crystal	space group	method	static relative permittivity
TlNa<sub>3</sub>F<sub>6</sub>	R3	r2SCAN+rVV10	5.0
CsSn2Br5	Ima2	r2SCAN+rVV10	30.5
ReV<sub>2</sub>LiO<sub>9</sub>	P4/n	r2SCAN	20.9
MgLiBO<sub>3</sub>	P6<sub>3</sub>/m	r2SCAN	7.6